Simulation summary

Crystal & Space group & System & Functional & Remark & Result \\
\hline
D019 Ti₃Ga & P6₃/mmc & -0.75% uniaxial strain along [11-20] & r2SCAN+rVV10 & - & E(ε) − E(0) 0.347 meV atom⁻¹; σ (uniaxial, tension positive) -1.011 GPa \\
Cd1 Mn1 S2 & Cm & -0.8% uniaxial strain along [010] & PET-OMat-S (machine-learned potential) & - & E(ε) − E(0) 0.198 meV atom⁻¹; σ (uniaxial, tension positive) -0.345 GPa \\
Ba3 O9 Ti2 Zr1 & Cmm2 & +0.8% biaxial strain in the (100) plane & DFT (PBEsol) & - & E(ε) − E(0) 1.354 meV atom⁻¹; average in-plane stress (σxx + σyy)/2 (tensile > 0) 2.200 GPa \\
zinc-blende ZnS & F-43m & +2.4% uniaxial strain along [111] & WC & - & E(ε) − E(0) 4.190 meV atom⁻¹; σ (uniaxial, tension positive) 2.909 GPa \\
alpha-quartz SiO2 & P3121 & -2% uniaxial strain along [0001] & non-SCC DFTB (tight binding) & - & E(ε) − E(0) 1.048 meV atom⁻¹; σ (uniaxial, tension positive) -1.396 GPa \\
alpha-TiNBr & Pmmn & -4.5% uniaxial strain along [001], other dimensions held & PBE+D3(BJ) & - & E(ε) − E(0) 5.089 meV atom⁻¹; σ (uniaxial, tension positive) -2.094 GPa \\
Se1 Te1 W1 & - & sheet, +0.5% uniaxial strain along a shortest lattice vector & DFT (r2SCAN) & - & E(ε) − E(0) 0.279 meV atom⁻¹; 2D uniaxial stress σ (positive in tension) 0.521 N/m \\
SnSi4Ge5 & Imm2 & +2% biaxial strain in the (001) plane & DFT (PBEsol) & - & E(ε) − E(0) 6.718 meV atom⁻¹; average in-plane stress (σxx + σyy)/2 (tensile > 0) 2.456 GPa \\
Al2 As1 Sb1 & R3m & -2.4% biaxial strain in the (0001) plane & DFT (PBE) & - & E(ε) − E(0) 12.57 meV atom⁻¹; average in-plane stress (σxx + σyy)/2 (tensile > 0) -3.216 GPa \\
CuInSe2 & P-4m2 & +2% biaxial strain in the (001) plane & rSCAN & - & E(ε) − E(0) 3.597 meV atom⁻¹; average in-plane stress (σxx + σyy)/2 (tensile > 0) 1.254 GPa \\
LiTl2InF6 & Fm-3m & -1% uniaxial strain along [001] & vdW-DF2 & - & E(ε) − E(0) 0.128 meV atom⁻¹; σ (uniaxial, tension positive) -0.225 GPa \\
AuCuAl4 & I422 & -1% uniaxial strain along [001] & MACE-MPA-0 (machine-learned potential) & - & E(ε) − E(0) 0.794 meV atom⁻¹; σ (uniaxial, tension positive) -1.588 GPa \\
Ge1 In2 Na2 S6 & Cc & +2.25% uniaxial strain along [100] & DFT (PBE) & - & E(ε) − E(0) 0.772 meV atom⁻¹; σ (uniaxial, tension positive) 0.463 GPa \\
In3GaN4 & P63mc & +2% biaxial strain in the (10-10) plane, other dimensions held & DFT-LDA & doubtful & E(ε) − E(0) 11.66 meV atom⁻¹ \\
S1 Se3 Zr2 & Cm & +1% biaxial strain in the (100) plane, other dimensions held & PBE+D3(BJ) & - & E(ε) − E(0) 1.699 meV atom⁻¹; average in-plane stress (σxx + σyy)/2 (tensile > 0) 1.373 GPa \\
Y6ScGaN8 & P2/m & -2.4% biaxial strain in the (001) plane & PET-OMAD-S (machine-learned potential) & - & E(ε) − E(0) 18.36 meV atom⁻¹; average in-plane stress (σxx + σyy)/2 (tensile > 0) -9.543 GPa \\
Pb2 Se1 Te1 & R3̄m & -0.5% biaxial strain in the (0001) plane & DFT (PBE) & - & E(ε) − E(0) 0.364 meV atom⁻¹; average in-plane stress (σxx + σyy)/2 (tensile > 0) -0.321 GPa \\
Ge1 Se4 Sn1 & P2/m & -1% uniaxial strain along [001] & DFT-LDA & - & E(ε) − E(0) 0.634 meV atom⁻¹; σ (uniaxial, tension positive) -0.965 GPa \\
C1 Cd1 O1 & I2₁2₁2₁ & +1% biaxial strain in the (001) plane & DFT (PBEsol) & - & E(ε) − E(0) 0.125 meV atom⁻¹; average in-plane stress (σxx + σyy)/2 (tensile > 0) 0.248 GPa \\
Au1 Bi2 Ni1 Sn6 & C2 & -0.75% biaxial strain in the (010) plane & PET-OMat-S (machine-learned potential) & - & E(ε) − E(0) 0.882 meV atom⁻¹; average in-plane stress (σxx + σyy)/2 (tensile > 0) -0.716 GPa \\
Mn5 O8 & C2/m & -1.2% uniaxial strain along [010] & DFT (PBEsol) & doubtful: this method may have relaxed the cell to another structure than the given one & E(ε) − E(0) 1.321 meV atom⁻¹; σ (uniaxial, tension positive) -3.325 GPa \\
GeSi2N4 & P21/m & -2% biaxial strain in the (001) plane & PET-OMAD-S (machine-learned potential) & - & E(ε) − E(0) 11.32 meV atom⁻¹; average in-plane stress (σxx + σyy)/2 (tensile > 0) -8.385 GPa \\
Ag1 Lu1 P2 Zn1 & P3m1 & +2% uniaxial strain along [0001], other dimensions held & SevenNet-0+D3(BJ) (machine-learned potential) & - & E(ε) − E(0) 3.068 meV atom⁻¹; σ (uniaxial, tension positive) 2.659 GPa \\
Fe1 Ir1 Mn2 & Fm3̄m & +1% uniaxial strain along [001], other dimensions held & SevenNet-l3i5 (machine-learned potential) & - & E(ε) − E(0) 1.384 meV atom⁻¹; σ (uniaxial, tension positive) 3.491 GPa \\
As1 Ga6 P5 & Pmm2 & +0.8% biaxial strain in the (100) plane & DFT (PBE) & - & E(ε) − E(0) 1.196 meV atom⁻¹; average in-plane stress (σxx + σyy)/2 (tensile > 0) 1.274 GPa \\
Cu2 S4 Si1 Zn1 & Pmn2₁ & -2.4% biaxial strain in the (001) plane & DFT (PBEsol) & - & E(ε) − E(0) 11.39 meV atom⁻¹; average in-plane stress (σxx + σyy)/2 (tensile > 0) -4.253 GPa \\
Ga1 In3 P4 & Amm2 & +1.12% shear strain between [100] and [010] & MACE-MPA-0 (machine-learned potential) & - & E(ε) − E(0) 0.196 meV atom⁻¹; σ_shear 0.222 GPa \\
Cl1 Cs1 O3 & Pmn2₁ & +3% biaxial strain in the (100) plane & DFT-LDA & - & E(ε) − E(0) 4.593 meV atom⁻¹; average in-plane stress (σxx + σyy)/2 (tensile > 0) 1.316 GPa \\
Co3 Fe1 Mn1 Ni3 & P4̄m2 & +3.6% biaxial strain in the (001) plane & MEAM (force field) & - & E(ε) − E(0) 19.98 meV atom⁻¹; average in-plane stress (σxx + σyy)/2 (tensile > 0) 7.280 GPa \\
H1 V2 & C222 & -2.4% biaxial strain in the (100) plane & PET-MAD-S 1.6 (machine-learned potential) & - & E(ε) − E(0) 9.840 meV atom⁻¹; average in-plane stress (σxx + σyy)/2 (tensile > 0) -7.707 GPa \\
Ge1 Si3 & P3m1 & +2.4% biaxial strain in the (0001) plane & PW91 & - & E(ε) − E(0) 14.89 meV atom⁻¹; average in-plane stress (σxx + σyy)/2 (tensile > 0) 4.489 GPa \\
Ge1 O5 W1 & Pmma & +0.5% uniaxial strain along [100] & DFT (PBE) & - & E(ε) − E(0) 0.185 meV atom⁻¹; σ (uniaxial, tension positive) 1.286 GPa \\